- tetragonal RuNb5 [P4/mmm]: PBEsol lowest optical phonon at the zone centre (negative if imaginary) 79.41 cm⁻¹